Calculated properties

alpha-gallium mononitride, calcium–magnesium complex (CaGa–MgGa), charge 0, spin 1, about C1 symmetry, nucleus: Ga with 4 N at 1.92 to 1.95 Å, 1.93 Å from the atom with the most spin | HSE06 (remark: the isotropic part lacks core polarization) | isotropic hf interaction constant a of ⁶⁹Ga -51.2 MHz | b(⁶⁹Ga) (axial hf term, A∥ = a + 2b) 0.60 MHz
TiSi2 (titanium disilicide) (space group #70), isolated 0.62 nm thick (010) slab, ordered nitrogen adatoms on the upper surface at 4.9 per nm², 9 atomic planes, both surfaces ending in silicon and cut 0.72 Å above the nearest underlying titanium plane, axes a, b, c in order of increasing length | RPBE on rescaled r2SCAN geometries (remark: this method missed its lab check on elements' work functions; partly reconstructed from the ideal cut) | (Φ_top + Φ_bottom)/2 4.92 eV
NbSi2 (niobium disilicide) (space group #180), hafnium diffusion via vacancies, on the Nb sublattice, in a pair with one Nb vacancy | optB86b-vdW on r2SCAN geometries (remark: not checked against measurements) | binding energy of the solute–vacancy pair (positive values mean binding) 0.12 eV
wet-etch step in which HF and H3O⁺ in water jointly break the Ge-O bond of the GeO2 cluster model Ge(OGeH3)2(OH)-OGeH3, associative reaction path, 1 M etchant as a preformed complex, 3 added explicit waters | ωB97M-V/SMD//B3LYP-D4 (remark: this method missed its lab check; the change with temperature is unreliable) | ΔG‡(80 °C, largest rise from reactants or any earlier minimum) 41.0 kJ mol⁻¹ | log10(k_Eyring/s⁻¹) per bond at 80 °C with 1 mol/L pre-associated etchant 6.8
single Cu adatom on the Al(111) surface whose outermost layer is one-quarter Zr | r2SCAN+rVV10 (remark: not checked against measurements; the adatom is metastable, as it's lower once it enters or rearranges the surface; the added element's arrangement is assumed) | minimum activation energy for surface diffusion by hopping 0.148 eV
the gas-phase oxidative addition CoH(PF3)3 + H2 → CoH3(PF3)3 | transition-state theory with Eckart tunneling on r2SCAN-D4//ωB97X-D3(BJ) (remark: the same calculation in ωB97M-V missed its lab check on rates; in ωB97M-V at 300 °C it's limited by collisions, so only an upper bound; overstated, as the saddle lies below the reactants; may be far slower at low pressure) | base-10 logarithm of the limiting high-pressure rate constant k_∞ in cm³ molecule⁻¹ s⁻¹ at 100 °C -8.8 | base-10 logarithm of the limiting high-pressure rate constant k_∞ in cm³ molecule⁻¹ s⁻¹ at 200 °C -8.8 | base-10 logarithm of the limiting high-pressure rate constant k_∞ in cm³ molecule⁻¹ s⁻¹ at 300 °C -8.7 | base-10 logarithm of the limiting high-pressure rate constant k_∞ in cm³ molecule⁻¹ s⁻¹ at 400 °C -8.7
polar orthorhombic (Pca21) HfO2 with N on 3.12% of the anion sites and H on 3.12% of the anion sites, stress-free, Hf32O60N2H2 cell | PBEsol (remark: not checked against measurements) | ε_∞ (mean) 5.27
Ag on Cu sites at the coincidence-matched interface of TiN(001) with Al-terminated θ-CuAl2(001), one solute per 0.72 nm² of interface, lattice-matched at 1:4 surface cells with a 0° twist, mismatch strain of 0.3% and 0.3% taken up by TiN | r2SCAN (remark: this method missed its lab check; an idealized interface, with no sites tried inside the TiN) | Rice-Wang strengthening energy per solute atom (positive = strengthening, negative = embrittling), solute remaining on the CuAl2 surface -0.19 eV | ΔW_sep/A, solute on the CuAl2 fracture surface -0.04 J m⁻²